Q: What does r2SCAN+D3(BJ)-ATM+SOC give for Ta4AuC3 (space group P6_3/mmc)?
A: The electronic DOS in a window of about ±0.4 eV centered on the Fermi energy is 0.374 states/eV per atom.

Task: estimate the PBEsol result for ZrScCo4Al2 (space group P4/mmm).
Answer: electronic DOS in a window of about ±0.4 eV centered on the Fermi energy 0.616 states/eV per atom, electron spin polarization in an energy window around EF 10.48 %, G_VRH 65.41 GPa, aggregate Young's modulus Y (VRH) 172.3 GPa, max. Γ phonon freq. (computed cell) 349.0 1/cm and largest single-site spin moment (m_max) 0.323 Bohr magnetons

Q: What does r²SCAN give for Mg3Au2InGe3 (space group Cm)?
A: The electronic DOS in a window of about ±0.4 eV centered on the Fermi energy is 0.296 states/eV per atom.

Task: estimate the r²SCAN result for a neutral antimony-site vacancy (V_Sb) in Ti6CoSb2 (space group P-62m) (27-atom cell).
Answer: electronic DOS in a window of about ±0.4 eV centered on the Fermi energy 1.088 states/eV per atom